According to r2SCAN, the (100) Cs₂RbYH₅F surface (I4mm, No. 107) has a surface energy σ of 0.2 J/m².
At the r²SCAN+rVV10 level, SrMgSi2S6 (I4/mcm) shows an enthalpy of formation of -1.3 eV per atom.
According to r2SCAN, La₂Ir₂O₇ (Pnnm, No. 58) has a bulk modulus B of 153 GPa.
At the r2SCAN level, LuMg₂ (Cmcm, No. 63) shows an enthalpy of formation of 0.0 eV per atom.
According to r2SCAN, LiTi₂O₄ spinel has an enthalpy of formation of -3.1 eV per atom.
According to r2SCAN, CuTi3S6 (P-31m) has a magnetic moment per atom of 0.0 μ_B/atom.
According to r²SCAN+D4, CuGa₂O₃(OH) (P2₁/c, No. 14) has a calculated energy band gap of 1.7 eV.
According to r2SCAN, Ca15Ge9O32 (P1) has a shear modulus G of 45 GPa and an elastic modulus (E) of 116 GPa.
According to the study of a defect (r²SCAN, against HSE06's band edges), V_O in Zr₃GeO₈ (P4̄3m, No. 215) has a defect formation energy E_f (E_F at midgap, most favorable chemical potentials) of 1.63 eV.
According to r²SCAN+rVV10, Na₂YBiTe₄ (P2/m, No. 10) has a magnetic moment per atom of 0.0 μ_B/atom.
At the RPBE level, the (103) surface of TmNi2Si2 (I4/mmm) shows a ΔE_H (RPBE) of -0.25 eV, a ΔE_S (RPBE) of -1.98 eV and a RPBE adsorption energy difference E_ads(H) − E_ads(S) of 1.73 eV.
According to r2SCAN, Ti₅TaPd₈ (P4mm, No. 99) (no spin) has an average volume per atom of 16 Å³/atom.